First-principles data

Formula	System	Method	Remark	s-projected atomic spin population (PAW sphere) [electrons]	p-orbital spin population in the atom's PAW sphere [electrons]
low-density a-InGaZnO4 (ρ = 5.24 g/cm³)	O atom (neighbours Zn at 1.89 Å (which has 4 O), Zn at 2.02 Å (4 O), In at 2.15 Å (5 O), In at 2.17 Å (6 O); 2.45 Å from the defect) at interstitial H (charge 0; as H on metal; nearest metals Zn at 1.7 Å, Zn at 2.3 Å, Zn at 2.9 Å, Ga at 3.1 Å and In at 3.4 Å)	DFT-r2SCAN	a learned potential made the glass; this form is never the stable one in HSE06	0.006	0.069